Task: estimate the r²SCAN+rVV10 result for trigonal PtS2O6F2 in No. 147.
Answer: sizes of spin moments (with spin-orbit coupling, Pt) 1.29 μB and net spin moment (with spin-orbit coupling) 1.93 μB per formula unit

Q: What does r²SCAN+U give for tetragonal BaV7O9 in No. 123?
A: The electrons per atom (filled shells, Ba 5p) is 5.9, the band centre from the Fermi level (filled shells, Ba 5p) is -12.56 eV, the electrons per atom (filled shells, V 3d) is 3.4, the band centre from the Fermi level (filled shells, V 3d) is -2.94 eV, the electrons per atom (filled shells, O 2p) is 5.0 and the band centre from the Fermi level (filled shells, O 2p) is -5.24 eV.

Q: What does r²SCAN+rVV10 give for rhombohedral K4Np3PuSe8 in No. 166?
A: The net magnetic moment is 1.1 μB per atom.

Q: What does r²SCAN give for tetragonal YSc2ZrSb2 in No. 107?
A: The field gradient Vzz (Zr) is -7.15 ×10²¹ V/m², the field gradient's asymmetry (Zr) is 0.00, the quadrupole coupling size (Zr) is 30.4 MHz and the highest NQR line (Zr) is 9.12 MHz.

Task: estimate the HSE06 result for Ba2TiSnO6 in Fm-3m.
Answer: theoretical band gap 4.5 eV

Task: estimate the r²SCAN result for hexagonal Zr5Ir3 in No. 193.
Answer: mean Bader charge (Zr) 1.40 e and mean Bader charge (Ir) -2.33 e

Q: What does r²SCAN give for monoclinic Zn3Mo2O9 in No. 11?
A: The electron density of states mass is 4.8 m_e, the effective density of conduction states at 300 K is 2.7e+20 per cm³, the distance to the next conduction band is 0.11 eV, the hole mass is 2.6 m_e, the hole density of states mass is 3.2 m_e and the effective density of valence states at 300 K is 1.4e+20 per cm³.

Task: estimate the r²SCAN+rVV10 result for Sr8BiSb5 in I-4.
Answer: electrons per atom (filled shells, Sb 5p) 4.8 and band centre from the Fermi level (filled shells, Sb 5p) -1.02 eV

Q: What does r²SCAN give for tetragonal TiVMn2 in No. 123?
A: The colour CIELAB (L*) is 75, the colour CIELAB (a*) is 2, the colour CIELAB (b*) is 2 and the colour CIELAB (C*) is 3.

Task: estimate the r²SCAN result for tetragonal Ca2Ir3ZnGa4 in No. 115.
Answer: resistivity times mean free path along worst axis 26.9 ×10⁻¹⁶ Ω m²

Task: estimate the r²SCAN result for monoclinic Co4Ni4Ir in No. 12.
Answer: site moments (Ir) 0.76 μB

Q: What does r²SCAN shifted to the HSE06 gap give for monoclinic LiCuSnO4 in No. 12?
A: The theoretical onset above band gap is 0.19 eV, the onset of direct absorption at 10 per μm is 2.76 eV, the direct absorption at 589 nm is 0.00 per μm and the efficiency of an ideal solar cell 0.5 μm thick by direct absorption is 10.5 %.